Computed values

Task: estimate the DFT (PBEsol) result for (Be, Ge)-codoped GaN in the rocksalt structure (4.17% and 4.17% of cation sites, respectively) (fully relaxed, single Ga44Be2Ge2N48 SQS) (remark: the same calculation in r2SCAN+rVV10 missed its lab check).
Answer: ΔE relative to wurtzite 851.3 meV per formula unit

Task: estimate the DFT (r2SCAN) result for sphalerite-type ZnS with Ca occupying 8.33% of the cation sublattice (fully relaxed, single Zn44Ca4S48 SQS) (remark: not checked against measurements).
Answer: ΔE relative to wurtzite -0.7 meV per formula unit

Q: What does DFT (PBEsol) give for rock salt GaN with Li on 12.5% of the cation sites and Zr on 25% of the cation sites (stress-free, one quasi-random Ga30Zr12Li6N48 cell) (remark: the same calculation in r2SCAN+rVV10 missed its lab check)?
A: The ΔE relative to wurtzite is 252.3 meV per formula unit.

Q: What does DFT (r2SCAN) give for rock salt AlN with Ca on 8.33% of the cation sites and Sn on 8.33% of the cation sites (stress-free, one quasi-random Al40Ca4Sn4N48 cell) (remark: the same calculation in r2SCAN+rVV10 missed its lab check)?
A: The ΔE relative to wurtzite is 380.5 meV per formula unit.

Task: estimate the HSE06 on r²SCAN+rVV10 geometries result for rocksalt-structured ZnO with substitutional Co at a cation fraction of 16.7% (fully relaxed, single Zn40Co8O48 SQS) (remark: the same calculation in r2SCAN+rVV10 missed its lab check; a structure has almost no gap, so the k-mesh may be too coarse).
Answer: ΔE relative to wurtzite 231.9 meV per formula unit

Q: What does DFT (PBEsol) give for layered hexagonal ZnO with Ti donors on 4.17% of the cation sublattice and compensating metal-site vacancies on 4.17% of it, flat layers imposed (fully relaxed, single Zn44Ti2O48 SQS) (remark: not checked against measurements)?
A: The ΔE relative to wurtzite is 83.4 meV per formula unit.

Q: What does HSE06 on r²SCAN+rVV10 geometries give for layered hexagonal (held flat) GaN with Ca on 18.8% of the cation sites and compensating vacancies on 6.25% of the N sites (stress-free, one quasi-random Ga39Ca9N45 cell) (remark: not checked against measurements)?
A: The ΔE relative to wurtzite is 303.4 meV per formula unit.

Q: What does DFT (PBEsol) give for rock salt Zn0.67Mg0.33O with Si on 4.17% of the cation sites and compensating vacancies on 4.17% of the cation sites (stress-free, one quasi-random Zn28Mg16Si2O48 cell) (remark: the same calculation in r2SCAN+rVV10 missed its lab check)?
A: The ΔE relative to wurtzite is 26.9 meV per formula unit.

Task: estimate the DFT (LDA) result for ZnO in the zinc blende structure with sodium occupying 4.17% of the cation sites and compensating vacancies at 2.08% of the oxygen sites (fully relaxed, single Zn46Na2O47 SQS) (remark: not checked against measurements).
Answer: ΔE relative to wurtzite 14.8 meV per formula unit

Q: What does DFT (r2SCAN) give for vacancy-compensated Al-doped rocksalt Zn0.67Mg0.33O (Al on 8.33% and vacancies on 4.17% of all cation sites) (fully relaxed, single Zn26Mg16Al4O48 SQS) (remark: the same calculation in r2SCAN+rVV10 missed its lab check)?
A: The ΔE relative to wurtzite is 8.4 meV per formula unit.

Task: estimate the HSE06 on r²SCAN+rVV10 geometries result for (Be, Ge)-codoped AlN in the rocksalt structure (8.33% and 8.33% of cation sites, respectively) (fully relaxed, single Al40Be4Ge4N48 SQS) (remark: the same calculation in r2SCAN+rVV10 missed its lab check).
Answer: ΔE relative to wurtzite 383.0 meV per formula unit

Q: What does DFT (r2SCAN) give for layered hexagonal (held flat) AlN with Be on 16.7% of the cation sites and Ti on 16.7% of the cation sites (stress-free, one quasi-random Al32Be8Ti8N48 cell) (remark: not checked against measurements)?
A: The ΔE relative to wurtzite is 145.6 meV per formula unit.

Q: What does DFT (PBEsol) give for zinc blende GaN co-doped with 16.7% Li and 16.7% Ta on the cation sites (fully relaxed, single Ga32Li8Ta8N48 SQS) (remark: not checked against measurements)?
A: The ΔE relative to wurtzite is -23.6 meV per formula unit.

Task: estimate the r²SCAN+rVV10 result for zinc blende AlN co-doped with 12.5% Ga and 12.5% Lu on the cation sites (fully relaxed, single Al36Ga6Lu6N48 SQS) (remark: not checked against measurements).
Answer: ΔE relative to wurtzite 48.8 meV per formula unit

Task: estimate the DFT (LDA) result for zinc blende ZnO with Mn on 33.3% of the cation sites (stress-free, one quasi-random Zn32Mn16O48 cell) (remark: not checked against measurements; an electronic state is unsure; a structure has almost no gap, so the k-mesh may be too coarse).
Answer: ΔE relative to wurtzite 8.8 meV per formula unit

Task: estimate the DFT (LDA) result for (Na, B)-codoped ZnO in the rocksalt structure (4.17% and 4.17% of cation sites, respectively) (fully relaxed, single Zn44Na2B2O48 SQS) (remark: the same calculation in r2SCAN+rVV10 missed its lab check).
Answer: ΔE relative to wurtzite 210.9 meV per formula unit

Task: estimate the HSE06 on r²SCAN+rVV10 geometries result for layered hexagonal (held flat) ZnO with Y on 12.5% of the cation sites and compensating vacancies on 6.25% of the cation sites (stress-free, one quasi-random Zn39Y6O48 cell) (remark: not checked against measurements).
Answer: ΔE relative to wurtzite 132.3 meV per formula unit

Task: estimate the r²SCAN+rVV10 result for layered hexagonal (held flat) GaN with P on 2.08% of the anion sites (Ga48PN47 supercell, cell shape and volume relaxed to zero stress) (remark: not checked against measurements).
Answer: ΔE relative to wurtzite 493.3 meV per formula unit

Q: What does DFT (LDA) give for zinc blende GaN with Sr on 4.17% of the cation sites and Zr on 4.17% of the cation sites (stress-free, one quasi-random Ga44Sr2Zr2N48 cell) (remark: not checked against measurements)?
A: The ΔE relative to wurtzite is 33.7 meV per formula unit.

Q: What does DFT (LDA) give for rocksalt-structured ZnS with substitutional Cd at a cation fraction of 50% (fully relaxed, single Zn24Cd24S48 SQS) (remark: the same calculation in r2SCAN+rVV10 missed its lab check)?
A: The ΔE relative to wurtzite is 337.9 meV per formula unit.

Task: estimate the DFT (LDA) result for (Mg, Si)-codoped Al0.75Sc0.25N in the rocksalt structure (4.17% and 4.17% of cation sites, respectively) (fully relaxed, single Al32Sc12Si2Mg2N48 SQS) (remark: the same calculation in r2SCAN+rVV10 missed its lab check).
Answer: ΔE relative to wurtzite 65.7 meV per formula unit

Task: estimate the HSE06 on r²SCAN+rVV10 geometries result for layered hexagonal (held flat) GaN with As on 2.08% of the anion sites (Ga48N47As supercell, cell shape and volume relaxed to zero stress) (remark: not checked against measurements).
Answer: ΔE relative to wurtzite 491.1 meV per formula unit

Q: What does HSE06 on r²SCAN+rVV10 geometries give for zinc blende GaN co-doped with 16.7% Mg and 16.7% Sn on the cation sites (fully relaxed, single Ga32Mg8Sn8N48 SQS) (remark: not checked against measurements)?
A: The ΔE relative to wurtzite is 8.0 meV per formula unit.

Task: estimate the DFT (LDA) result for zinc blende AlN with Sr on 8.33% of the cation sites and Zr on 8.33% of the cation sites (stress-free, one quasi-random Al40Sr4Zr4N48 cell) (remark: not checked against measurements).
Answer: ΔE relative to wurtzite 49.7 meV per formula unit